## orthorhombic Ba2CuFeO5 [Pmc2_1, orthorhombic]
r²SCAN+U results
remark: the magnetic order is undecided
magnetic moment: 0.47 Bohr magnetons per atom

## GaP, doped with 10^17 cm⁻³ Be, grown at 700 °C with anion share 0.7
VASP (PBEsol with hybrid band edges) results
log10 of the hole concentration in cm⁻³: 16.98
log₁₀ of the concentration of compensating charges in cm⁻³: 14.66
log₁₀ solid solubility (cm⁻³): 18.37
supersaturation of the dopant: -0.519 eV

## hexagonal Hf2HgC [P6_3/mmc, hexagonal]
r²SCAN+rVV10 results
atomic volume: 17.0 Å³/atom

## triclinic Rb3K5Nb8N16 [P1, triclinic]
DFT (r2SCAN) results
calculated band gap E_g: 2.26 eV

## MoS2 grown at 1100 °C (anion share 0.8) with Nb at a doping level of 10^20.51 cm⁻³
Our DFT code (r²SCAN) results
remark: an upper limit
log₁₀ of the concentration of compensating charges in cm⁻³: 12

## WS2, doped with 10^19.3 cm⁻³ Nb, grown at 1100 °C with anion share 0.9
VASP (PBEsol) results
remark: in holes, at the solubility limit
log₁₀(doping limit/cm⁻³): 20.97

## scandium on fourteen monolayers of aluminum nitride on GaN at a strain of −2.4% with indium in atomic plane 4 of the channel
DFT-PBEsol results
remark: planes in order from the GaN
n_s: 36.3 10¹²/cm²
⟨Φ_B⟩: 1.55 eV
smallest buckling of any nitride plane: 0.59 Å
electron gas depth: 7.76 Å
subband energy separation: 1.12 eV

## ZrTaSe4 [P2/m]
r²SCAN+rVV10 results
calculated band gap E_g: 0.00 eV

## Ba3Al2Si2H4 [R-3m]
r²SCAN+rVV10 results
calculated density: 3.80 g/cm³
energy of cohesion: 3.58 eV per atom

## CsCl-type CaPd [Pm-3m, cubic]
r²SCAN+rVV10 results
atomic volume: 21.1 Å³/atom

## SiC: 4H-SiC with 1 C and 1 N added, and 2 Si removed, structure f039b9
Our DFT code (PBEsol) results
ΔE vs. initial structure: -3.60 eV

## 20 nm Si layer doped with 4×10²⁰ cm⁻³ As on a substrate doped with 1×10¹⁷ cm⁻³ Ga after annealing at 1250 °C for 0.006 s
Our DFT code (PBEsol) results
dopant drive-in: 2.85 nm
sheet resistance: 291 Ω/sq
dopant profile abruptness at the junction: 0.318 nm/decade
active surface dopant concentration N_s: 22.2 10¹⁹ cm⁻³